Computed values

1. a-Se55Sb30Si15: r2SCAN+rVV10 (remark: a learned potential made the glass) harmonic heat capacity at 100 K 0.201 J/g·K, harmonic heat capacity at 150 K 0.237 J/g·K, harmonic heat capacity at 200 K 0.257 J/g·K, harmonic heat capacity at 250 K 0.269 J/g·K, harmonic heat capacity at 300 K 0.276 J/g·K, harmonic heat capacity at 400 K 0.284 J/g·K
2. a-SnO2-ZrO2-ZnO (molar ratio 64:30:6): r2SCAN+rVV10 (remark: a learned potential made the glass) harmonic heat capacity at 500 K 0.473 J/g·K, harmonic heat capacity at 600 K 0.489 J/g·K
3. a-SiO2-La2O3 (molar ratio 78.8:21.2): r2SCAN+rVV10 (remark: a learned potential made the glass) harmonic heat capacity at 100 K 0.206 J/g·K, harmonic heat capacity at 150 K 0.303 J/g·K, harmonic heat capacity at 200 K 0.379 J/g·K, harmonic heat capacity at 250 K 0.440 J/g·K, harmonic heat capacity at 300 K 0.489 J/g·K, harmonic heat capacity at 400 K 0.561 J/g·K
4. a-B72C8Si20 (mass density 2.234 g cm⁻³): r2SCAN+rVV10 (remark: a learned potential made the glass) harmonic heat capacity at 500 K 1.38 J/g·K, harmonic heat capacity at 600 K 1.47 J/g·K
5. a-Se52Si22Ge19As7: r2SCAN+rVV10 (remark: a learned potential made the glass) harmonic heat capacity at 500 K 0.363 J/g·K, harmonic heat capacity at 600 K 0.367 J/g·K
6. amorphous La61Zr39 oxide: r2SCAN+rVV10 (remark: a learned potential made the glass) harmonic heat capacity at 500 K 0.421 J/g·K, harmonic heat capacity at 600 K 0.431 J/g·K
7. a-Hf0.74Si0.19Al0.07O0.82N0.76: r2SCAN+rVV10 (remark: a learned potential made the glass) harmonic heat capacity at 100 K 0.115 J/g·K, harmonic heat capacity at 150 K 0.171 J/g·K, harmonic heat capacity at 200 K 0.217 J/g·K, harmonic heat capacity at 250 K 0.253 J/g·K, harmonic heat capacity at 300 K 0.281 J/g·K, harmonic heat capacity at 400 K 0.319 J/g·K
8. a-Si0.66Ba0.18Al0.16O0.55N0.79: r2SCAN+rVV10 (remark: a learned potential made the glass) harmonic heat capacity at 500 K 0.699 J/g·K, harmonic heat capacity at 600 K 0.742 J/g·K